DFT results

N2SnTi4Zn in P-6m2, no. 187 was studied in r²SCAN, where its modulus of rigidity equals 95.0 GPa, its E equals 236 GPa, its Poisson's coefficient ν equals 0.24, its crystallographic density D_x equals 6.14 g/cm^3, its bulk modulus −V(∂P/∂V) equals 153 GPa and its universal anisotropy equals 0.02.
C19H14IN in P-1 was studied in HSE, where its calculated energy gap equals 3.02 eV.
Within r²SCAN+rVV10, C6H10N3O11P2Tb in C2/c, no. 15 is found to have a n(O 2p) per atom summed over filled states of 4.8, an oxygen 2p band centre (filled states only, valence band top at zero) of -3.04 eV, a n(N 2p) per atom summed over filled states of 2.6, a nitrogen 2p band centre (filled states only, valence band top at zero) of -5.49 eV, a n(H 1s) per atom summed over filled states of 0.6 and a hydrogen 1s band centre (filled states only, valence band top at zero) of -5.23 eV.
Within r²SCAN, Cr5Se8 in C2/m, no. 12 is found to have a Fermi-level DOS projected onto Cr 3d orbitals (per eV per Cr atom) of 0.25 and a Fermi-level DOS projected onto Se 4p orbitals (per eV per Se atom) of 0.29.
Within r²SCAN, double perovskite lanthanum zinc titanate is found to have a minimum Ti–O interatomic distance of 1.96 Å, a minimum Zn–O interatomic distance of 2.09 Å and a minimum La–O interatomic distance of 2.40 Å.
Within r²SCAN, D03 Fe3Co in Fm-3m is found to have an Im ε_inter at ħω = 3 eV of 13 and an Im ε_inter at ħω = 5 eV of 5.9.
Within r²SCAN+rVV10, CdCl5NaTl2 in Cmc2_1, no. 36 is found to have a mean atoms-in-molecules (AIM) basin volume for Na of 9.5 Å^3, a mean atoms-in-molecules (AIM) basin volume for Tl of 30.6 Å^3, a mean atoms-in-molecules (AIM) basin volume for Cd of 16.3 Å^3 and a mean atoms-in-molecules (AIM) basin volume for Cl of 31.1 Å^3.
Li3P2Sc in P-3m1, no. 164 was studied in r²SCAN shifted to the HSE06 gap, where its calculated onset energy in excess of the band gap E_g equals 1.29 eV, its absorption threshold for vertical transitions at α = 10 μm⁻¹ equals 1.93 eV, its coefficient of direct absorption for 589 nm light equals 16 per μm and its theoretical maximum power conversion efficiency of a 0.5 μm thick solar cell from direct absorption equals 3.2 %.